Q: What does DD-RSH-CAM give for tetragonal PoGa2Te4 (space group #87)?
A: The calculated band gap is 1.8 eV.

Task: estimate the r2SCAN0 result for tetragonal LiBSe2 (space group #122) (P = 1.5 GPa).
Answer: calculated band gap 3.6 eV